With PBEsol, we obtain for a boron dopant on a gallium site (site 1 of 7) in Ga₇P₃Sb₄ (space group Cm) (substitution level 1/21) a ΔE_sub of 1.0 eV.